a Ga vacancy near the interface of pseudomorphic Al0.25Ga0.75N on GaN(0001), 1.6 Å into the GaN from interface 2, the N face, (000-1), of GaN against Al0.25Ga0.75N, at a site bonded to 4 N by HSE06 (remark: one site in one model; a metastable level; the defect moves or rebonds away from this site; this method missed its lab check; includes rebonding) => position of the vertical +3 → +2 level above the top of the valence band of GaN 2.06 eV, Franck-Condon relaxation energy in charge state +2 after the vertical transition from +3 1.06 eV, position of the vertical +2 → +3 level above the top of the valence band of GaN -0.24 eV, Franck-Condon relaxation energy in charge state +3 after the vertical transition from +2 1.24 eV, mass-weighted atomic displacement on charge capture or emission, ΔQ (+3/+2) 14.4 amu^½ Å
interstitial O near the interface of SiO2 on the polar faces of GaN, 0.2 Å into the GaN from interface 1, the Ga face, (0001), of GaN against SiO2, bonded to 2 Ga + 1 N at charge +2, bonded to 3 Ga at charge -2 by HSE06 (remark: one site in one model; one charge is only metastable; this method missed its lab check) => position of the vertical +2 → +1 level above the top of the valence band of GaN 0.92 eV, Franck-Condon relaxation energy in charge state +1 after the vertical transition from +2 1.32 eV, mass-weighted atomic displacement on charge capture or emission, ΔQ (+2/+1) 3.5 amu^½ Å